First-principles data

| compound | case | theory | remark | result |
|---|---|---|---|---|
| heavily thallium-doped 3C-SiC (F-43m, doping concentration 3.0×10²¹ cm⁻³, 6.25% C-site substitution) | periodic array of neutral dopants, at the undoped r2SCAN lattice, no spin-orbit coupling | TASK on r2SCAN geometries | not checked against measurements | supercell magnetic moment per dopant atom 0.13 μB; local magnetization on Tl 0.03 μB; contribution of Tl's neighbours to the magnetic moment 0.02 μB |
| heavily cadmium-doped 3C-SiC (F-43m, doping concentration 1.5×10²¹ cm⁻³, 3.12% C-site substitution) | periodic array of neutral dopants, at the undoped r2SCAN lattice, no spin-orbit coupling | TASK on r2SCAN geometries | not checked against measurements; its carriers are neither clearly free nor bound | supercell magnetic moment per dopant atom 2.25 μB; local magnetization on Cd 0.49 μB; contribution of Cd's neighbours to the magnetic moment 0.51 μB |